SrSnO (space group C2/m) was studied in r²SCAN, where its volume equals 23.2 Å³/atom. HfAuGa (space group Pnma) was studied in r²SCAN, where its volume equals 17.6 Å³/atom.